{"compound": "the reactant complex of the gas-phase reaction RuCp2 + Si(OH)(OSiH3)3 → RuCp(OH) + Si(OSiH3)3(cyclo[CHCHCHCHCH])", "system": "singlet; second reactant: a molecular model of a lone silanol; surface modeled: silica", "method": "ωB97X-D3(BJ)", "Ru–C distance (bond broken in the reaction) [Å]": 2.16, "Ru-C Mayer bond order (bond broken by the reaction)": 2.48, "Si–O distance (bond broken in the reaction) [Å]": 1.63, "Si-O Mayer bond order (bond broken by the reaction)": 1.31, "Ru-O bond distance (bond that forms during the reaction) [Å]": 3.58, "Mayer bond order for the ruthenium–oxygen bond established in the course of the reaction": 0.00}
{"compound": "CuAl2", "space_group": "I4/mcm", "system": "Ru-C pair (Ru on Cu's site and interstitial C), θ phase structure, 96-site supercell", "method": "r²SCAN", "Ru–C interatomic distance (most energetically favourable geometry identified) [Å]": 2.39}
{"compound": "the gas-phase reaction Ru(C2H5)Cp(CO)2 + Si(NH2)4 → Ru(C2H5)(NH2)(CO)2 + Si(NH2)3(cyclo[CHCHCHCHCH])", "system": "second reactant: a molecular model of an amino group; surface modeled: silicon nitride", "method": "ωB97X-D3(BJ)", "internuclear separation of the reacting Ru–C bond in the first reactant [Å]": 2.25, "first-reactant Mayer bond order for the Ru–C bond that undergoes reaction": 1.82, "Hirshfeld charge q_Ru in reactant 1 [e]": 0.33, "d(Si–N) of the reacting bond in the second reactant [Å]": 1.72, "MBO of the reacting Si–N bond in reactant 2": 1.18, "Hirshfeld charge of the silicon atom in the second reactant [e]": 0.46}
{"compound": "the gas-phase protolysis Ru(dmpd)2 + N2H4 → Ru(NH2NH)(dmpd) + Hdmpd", "system": "Hdmpd: 2,4-dimethyl-1,3-pentadiene, dmpd: 2,4-dimethylpentadienyl", "method": "ωB97X-D3(BJ)", "internuclear separation of the reacting Ru–C bond in the first reactant [Å]": 2.15, "first-reactant Mayer bond order for the Ru–C bond that undergoes reaction": 2.79, "Hirshfeld charge q_Ru in reactant 1 [e]": 0.38, "d(H–N) of the reacting bond in the second reactant [Å]": 1.02, "MBO of the reacting H–N bond in reactant 2": 0.99}
{"compound": "transition state of the gas-phase reaction RuCp2 + Si(OCH3)(OSiH3)3 → Ru(CH3O)Cp + Si(OSiH3)3(cyclo[CHCHCHCHCH])", "system": "singlet path, step 1 of 2; second reactant: a molecular model of a methoxy group; surface modeled: silica", "method": "ωB97X-D3(BJ)", "remark": "another of the model's groups binds in the highest saddle, which may lie too low", "Ru–C distance (bond broken in the reaction) [Å]": 2.13, "Ru-C Mayer bond order (bond broken by the reaction)": 1.49, "Si–O distance (bond broken in the reaction) [Å]": 1.73, "Si-O Mayer bond order (bond broken by the reaction)": 0.78, "Ru-O bond distance (bond that forms during the reaction) [Å]": 2.14, "Mayer bond order for the ruthenium–oxygen bond established in the course of the reaction": 0.20}